Calculated properties

Al2NbRu4Ti in R-3m, #166, (10-10) face, 6.2 Å thick layer | PBEsol | average DOS within approximately ±0.2 eV of the Fermi level 0.666 states/eV per atom
ZnTi4As4Se in I4/mmm, (001) surface, 10.1 Å film | rev-vdW-DF2 | average DOS within approximately ±0.2 eV of the Fermi level 0.737 states/eV per atom
hcp Y in P63/mmc, (10-10) surface, 18.7 Å film | PBEsol | average DOS within approximately ±0.2 eV of the Fermi level 1.902 states/eV per atom
FeNi in P-6m2, #187, (11-20) face, 3.7 Å thick layer | PBEsol | average DOS within approximately ±0.2 eV of the Fermi level 1.335 states/eV per atom | spin polarization ratio near the Fermi energy -72.81 % | largest on-site spin moment 2.969 μ_B
CrSeTe in P3m1, #156, nanosheet, thickness 1 layer | PBEsol | average DOS within approximately ±0.2 eV of the Fermi level 0.547 states/eV per atom | spin polarization ratio near the Fermi energy 64.85 % | largest on-site spin moment 2.457 μ_B
FeCu4Al5 in C2/m | PBEsol | average DOS within approximately ±0.2 eV of the Fermi level 0.416 states/eV per atom | spin polarization ratio near the Fermi energy -17.79 % | largest on-site spin moment 0.742 μ_B
GePt2Si, (100)-cut slab, ~10 Å thick ({110} of the parent tetragonal lattice), outermost Ge replaced by Pb | PBEsol | average DOS within approximately ±0.2 eV of the Fermi level 0.279 states/eV per atom
Al2Cu in Immm, #71, (0 0 1) face, 16.6 Å thick layer | RPBE | average DOS within approximately ±0.2 eV of the Fermi level 0.320 states/eV per atom
HgMg2 in Pnma, #62, (1 0 0) face, 6.1 Å thick layer | LDA | average DOS within approximately ±0.2 eV of the Fermi level 0.352 states/eV per atom
CoMn in Pm-3m, #221, (1 1 0) face, 4.0 Å thick layer | PBEsol | average DOS within approximately ±0.2 eV of the Fermi level 1.579 states/eV per atom | spin polarization ratio near the Fermi energy 42.84 % | largest on-site spin moment 2.964 μ_B
vulcanite (CuTe), nanosheet, thickness of 3 layers | revPBE+D3(BJ) | average DOS within approximately ±0.2 eV of the Fermi level 0.372 states/eV per atom
Hf2VS3Te3 in Cm, sheet, 2 layers | LDA (remark: doubtful: the average over energy may be far from the value at the Fermi level itself, and can even change the other way) | average DOS within approximately ±0.2 eV of the Fermi level 0.710 states/eV per atom
C2N3Ti5 in C2/m, #12, (1 0 0) face, 4.4 Å thick layer | PBEsol | average DOS within approximately ±0.2 eV of the Fermi level 0.754 states/eV per atom
Ru2Ir, (0001) film, about 13 Å thick ({111} on the underlying cubic axes) | revPBE | average DOS within approximately ±0.2 eV of the Fermi level 1.164 states/eV per atom
GeSiW, (110)-cut slab, thickness ~9 Å, C replacing the outermost Ge atoms | PBEsol | average DOS within approximately ±0.2 eV of the Fermi level 0.555 states/eV per atom
MoB4 in Immm, (110) surface, 12.6 Å film | revPBE | average DOS within approximately ±0.2 eV of the Fermi level 0.206 states/eV per atom
CoNiGeSi3, (11-20) film, about 8 Å thick, with Pt for the outermost Co | LDA | average DOS within approximately ±0.2 eV of the Fermi level 0.206 states/eV per atom
AlBa2Sb in Amm2, #38 | PBE | average DOS within approximately ±0.2 eV of the Fermi level 0.591 states/eV per atom | mean magnitude of the group velocity on the Fermi surface 2.654 10⁵ m/s
Fe3Sn in P63/mmc, #194, (0001) face, 8.5 Å thick layer | PBE | average DOS within approximately ±0.2 eV of the Fermi level 0.714 states/eV per atom | spin polarization ratio near the Fermi energy -26.02 % | largest on-site spin moment 2.379 μ_B
AuPt in R-3m, #166, (10-10) face, 4.1 Å thick layer | PBE | average DOS within approximately ±0.2 eV of the Fermi level 0.944 states/eV per atom
BrCY in C2/m, #12, nanosheet, thickness of 2 layers | LDA | average DOS within approximately ±0.2 eV of the Fermi level 0.268 states/eV per atom
Ti in Fm-3m, #225, (0 0 1) face, 6.2 Å thick layer | PBE | average DOS within approximately ±0.2 eV of the Fermi level 2.348 states/eV per atom
GaSn, (100)-cut slab, thickness: approx. 11 Å | PW91 | average DOS within approximately ±0.2 eV of the Fermi level 0.501 states/eV per atom
InP in P63/mmc, #194 | PBE | average DOS within approximately ±0.2 eV of the Fermi level 0.370 states/eV per atom | mean magnitude of the group velocity on the Fermi surface 6.469 10⁵ m/s
rock-salt CTa, (1 1 0) face, 7.9 Å thick layer | PBE | average DOS within approximately ±0.2 eV of the Fermi level 0.477 states/eV per atom
AsSiTa in P4/nmm, #129, (1 0 0) face, 3.5 Å thick layer | rVV10 | average DOS within approximately ±0.2 eV of the Fermi level 0.532 states/eV per atom
Co2FeSi in Fm-3m, #225, (1 1 0) face, 6.0 Å thick layer | PBE | average DOS within approximately ±0.2 eV of the Fermi level 0.769 states/eV per atom | spin polarization ratio near the Fermi energy -24.51 % | largest on-site spin moment 2.910 μ_B
Ge4NiRu in R-3m, #166, (11-20) face, 6.1 Å thick layer | PBE | average DOS within approximately ±0.2 eV of the Fermi level 0.510 states/eV per atom
Rh2Si2Th in I4/mmm, #139, (1 0 0) face, 8.1 Å thick layer | r2SCAN (remark: doubtful) | average DOS within approximately ±0.2 eV of the Fermi level 0.398 states/eV per atom
C2NbSi in P63mc, #186, (10-10) face, 11.0 Å thick layer | LDA | average DOS within approximately ±0.2 eV of the Fermi level 0.328 states/eV per atom
CrO4Ti in Cmmm, #65, (1 0 0) face, 12.7 Å thick layer | PBEsol | average DOS within approximately ±0.2 eV of the Fermi level 0.379 states/eV per atom | spin polarization ratio near the Fermi energy 100 % | largest on-site spin moment 1.588 μ_B
Te3Y in Cmcm, #63 | PBE+D3(BJ) | average DOS within approximately ±0.2 eV of the Fermi level 0.236 states/eV per atom